{"compound": "solute Cl at the Σ9 (111)/(-1-15) asymmetric grain boundary ([1-10] tilt axis) in fcc copper", "system": "Γ = 1/1.00 atoms/nm²", "method": "PBEsol", "remark": "the same calculation in r2SCAN missed its lab check", "segregation energy at the most stable site, relative to a substitutional site in bulk Cu (negative = favorable segregation) [eV]": -0.60}